Within r2SCAN, LaPtAl4Ge2 in R-3m (on the lattice of LaNiAl4Ge2) is found to have a lowest q = 0 optical phonon frequency ν_opt (minus sign if imaginary) of 68.80 cm⁻¹.
Mg2LaZn2 in Fmmm was studied in HSE06, where its computed band gap E_g equals 0.0 eV.
Within PBEsol, VRuPtPd in Pmmm is found to have a formation enthalpy of -0.3 eV atom⁻¹.
Within PBEsol, MgHf2B6 in P6/mmm is found to have a formation enthalpy of -0.7 eV atom⁻¹.
Ca3Cd2Se4Te in Cm was studied in SevenNet-l3i5 (machine-learned potential), where its bulk modulus K equals 39 GPa.
Ag3Ga3S3Te2Se in P31m (on the lattice of In3Ga3S3Te2Se) was studied in r2SCAN+D3(BJ), where its lowest q = 0 optical phonon frequency ν_opt (minus sign if imaginary) equals -62.22 cm⁻¹.
Within AM05, Zn7S4Se3 in R3m (remark: doubtful: it includes the strain energy of another functional's geometry) is found to have a formation enthalpy of -0.7 eV atom⁻¹.
Within r2SCAN+D4, CdAl4O7 in C2/c is found to have a highest zone-center phonon frequency of the computed cell of 933.3 cm⁻¹.